Calculated properties

Crystal	Symmetry	Theory	Result
Cd₂SnBr₆	C2/m	r2SCAN+rVV10	effective hole mass for density of states calculations 3.7 m₀; valence band effective density of states N_v at 300 K 1.8e+20 cm⁻³; energy separation ΔE to the next valence band 1.16 eV
ScSeI	Pmmn	r2SCAN+rVV10	effective hole mass for density of states calculations 0.59 m₀; valence band effective density of states N_v at 300 K 1.1e+19 cm⁻³; energy separation ΔE to the next valence band 0.11 eV
NdO(NO₃)	Pcca	r2SCAN+rVV10	effective hole mass for density of states calculations 9.3 m₀; valence band effective density of states N_v at 300 K 7.1e+20 cm⁻³; energy separation ΔE to the next valence band 0.00 eV
CoFeBrCl₄	C2/m	r2SCAN+U+rVV10	effective hole mass for density of states calculations 12 m₀; valence band effective density of states N_v at 300 K 1e+21 cm⁻³; valence-band separation E_v1 − E_v2 within the VBM spin channel 0.22 eV